DFT results

BAs in F-43m, in compression along [111], other stresses relaxed by r2SCAN meta-GGA -> bond distance r_B–As (bond stretched most by the load, compressive strain 26%) 2.133 angstrom